P63/mmc Mg(0001) on P6222 NbSi2(0001) was studied in r2SCAN+rVV10, where its work of separation equals 1.98 J m⁻², its closest atomic contact across the interface equals 2.63 Å and its Φ(Mg) − Φ(NbSi2) equals -0.280 eV.